Task: estimate the HSE06 on r2SCAN+rVV10 geometries result for tetragonal (P42/nmc) HfO2 with Y on 9.38% of the cation sites and P on 9.38% of the cation sites (stress-free, one quasi-random Hf26Y3P3O64 cell) (remark: the same calculation in r2SCAN+rVV10 missed its lab check; the tetragonal cell is distorted, and is tetragonal only on average).
Answer: relative energy with respect to the monoclinic phase -36.0 meV per formula unit